DFT results

- wurtzite AlN (P63mc), Au on Al's site, charge 0, spin 1, about C1 symmetry, nucleus: Al with 4 N at 1.87 to 1.90 Å, 3.14 Å from the atom with the most spin: r2SCAN on HSE06 geometries (remark: the isotropic part lacks core polarization) isotropic ²⁷Al hyperfine coupling a -6.20 MHz, axial ²⁷Al hyperfine coupling b (A∥ = a + 2b) 0.29 MHz
- alpha-Al2O3, carbon-zinc pair (C_O–Zn_Al), charge -1, spin 1, about C1 symmetry, nucleus: Al with 5 O at 1.86 to 1.99 Å and 1 C at 1.94 Å, 1.94 Å from the atom with the most spin: HSE06 hybrid DFT (remark: the isotropic part lacks core polarization) isotropic ²⁷Al hyperfine coupling a 29.3 MHz, axial ²⁷Al hyperfine coupling b (A∥ = a + 2b) 5.20 MHz